Computed values

Li2HfBr6 (space group P-31m) by vdW-DF => bulk modulus K 14 GPa
La3Mg4Y (space group P4/mmm, tetragonal) by DFT-r2SCAN => bulk modulus K 35 GPa